Calculated properties

We ran DFT (PBEsol) on polar o-ZrO2 with 3.12% of the cations replaced by Ba and 1.56% of the O sites left vacant as compensation ((001)-oriented film at +1% epitaxial strain, biaxial, one Zr31BaO63 special quasirandom structure, uniform switching through the t-phase) (remark: not checked against measurements; the tetragonal structure is no minimum here, so the path may pass by others) and found that its energy of the reversed state relative to the start, with the dopants left in place is 36.5 meV per formula unit and its spontaneous polarization (half the charge switched along c) is 44.7 μC/cm².
When a tungsten-on-yttrium substitution (W_Y) in YAG (YAG) is calculated with hybrid DFT (HSE06), the distance from the W atom to its nearest neighbour, O (charge 0) is 2.24 Å, the displacement of the W atom from the lattice site (charge 0) is 0.00 Å, the distance from the W atom to its nearest neighbour, O (charge -1) is 2.26 Å and the displacement of the W atom from the lattice site (charge -1) is 0.16 Å.
When CsCl-type CuBe ((001) single crystal, transport along [100], fully diffuse surface scattering (p = 0)) is calculated with r2SCAN + a Boltzmann size-effect model (remark: not checked against measurements; its bulk resistivity comes from a calculation that missed its lab check), the square-wire resistivity at 295 K (5 nm wide) is 13.0 μΩ cm, the square-wire resistivity at 295 K (10 nm wide) is 8.66 μΩ cm and the square-wire resistivity at 295 K (20 nm wide) is 6.34 μΩ cm.
When a sodium-on-boron substitution (Na_B) in zinc-blende boron phosphide is calculated with DD-RSH-CAM (remark: a charge may not be stable), the transition level above valence band (+2/+1) is 0.10 eV, the transition level below conduction band (+2/+1) is 1.85 eV, the transition level above valence band (-1/-2) is 1.80 eV and the transition level below conduction band (-1/-2) is 0.15 eV.